{"formula": "cubic Co3Ga", "sg": "Fm-3m", "xc": "DFT (r2SCAN)", "E_f [eV atom⁻¹]": -0.12}